Simulation summary

In2SeS (space group P-3m1) by r2SCAN+D3(BJ) -> hole eff. mass (directional harmonic avg.) 0.263 m_0
Ti₂N₂ClBr (space group Pmm2), 2D sheet, 3 layers by HSE06 (remark: doubtful) -> electron affinity χ 5.3 eV